Computed values

Formula & Symmetry & System & Method & Remark & Surface energy σ [J/m^2] \\
\hline
Ru3Ir2Co & No. 164 & (10-10) face, t_film = 6.9 Å & LDA & doubtful: it includes the strain energy of another functional's geometry & 3.59 \\
Ru2RhAl3 & No. 123 & (110) face, t_film = 6.3 Å & HISS+SOC & doubtful: it includes the strain energy of another functional's geometry & 2.52 \\
CaHfNi2 & No. 123 & (110) face, t_film = 4.5 Å & r²SCAN & - & 1.17 \\
Nb3In & No. 123 & (110) face, t_film = 12.0 Å & HSE12s & doubtful: it includes the strain energy of another functional's geometry & 2.05 \\
HfTi2Ga2 & No. 127 & (100) face, t_film = 14.4 Å & WC & doubtful: it includes the strain energy of another functional's geometry & 2.21 \\
NpTe & Fm-3m & (110) surface, 8.6 Å film & PBEsol & - & 1.02 \\
HfIrCoAl & F-43m & (110) surface, 4.3 Å film & PBEsol & - & 2.03 \\
RuIr2Cu2Al4 & No. 119 & (100) face, t_film = 4.0 Å & optB88-vdW & doubtful: it includes the strain energy of another functional's geometry & 1.08 \\
InSnBi & No. 107 & (100) face, t_film = 3.6 Å & PET-OMat-S (machine-learned potential) & - & 0.32 \\
PtNi3 & No. 139 & (100) face, t_film = 5.4 Å & r²SCAN & - & 2.42 \\
Ti3C2N & Immm & (010) surface, 4.3 Å film & LDA & doubtful: it includes the strain energy of another functional's geometry & 2.12 \\
CaZnSn & No. 62 & (001) face, t_film = 4.0 Å & HSEsol & doubtful: it includes the strain energy of another functional's geometry & 0.79 \\
Gd2SCl4 & No. 15 & (001) face, t_film = 10.3 Å & r²SCAN & - & 0.62 \\
Mo5Al3 & I4/mcm & (001) surface, 11.1 Å film & optB88-vdW & doubtful: it includes the strain energy of another functional's geometry & 2.43 \\
Cr5Al & No. 123 & (101) face, t_film = 8.2 Å & PBEsol & doubtful & 3.24 \\
Cr3Mn4 & No. 139 & (101) face, t_film = 8.2 Å & LDA & doubtful: it includes the strain energy of another functional's geometry & 3.82 \\
Cs2YbCl4 & I4/mmm & (100) surface, 10.6 Å film & MACE-MPA-0 (machine-learned potential) & - & 0.22 \\
CsClF6 & R-3m & (11-20) surface, 11.4 Å film & PET-MAD-S 1.6 (machine-learned potential) & - & 0.13 \\
TiIrGe & No. 187 & (11-20) face, t_film = 8.5 Å & optB88-vdW & doubtful: it includes the strain energy of another functional's geometry & 2.11 \\
ScTiNi & No. 62 & (001) face, t_film = 14.7 Å & vdW-DF-cx & doubtful: it includes the strain energy of another functional's geometry & 2.06 \\
PuMn2Si2 & No. 139 & (100) face, t_film = 3.8 Å & PBEsol & doubtful & 2.00 \\
TiNbSi4 & No. 12 & (100) face, t_film = 20.4 Å & r²SCAN & - & 1.64 \\
Ca2ZrSnS6 & No. 14 & (010) face, t_film = 14.0 Å & r²SCAN & doubtful: it includes the strain energy of another functional's geometry & 0.59 \\
Ti3In3Al2 & P-62m & (10-10) surface, 6.4 Å film & HSE12s & doubtful: it includes the strain energy of another functional's geometry & 1.44 \\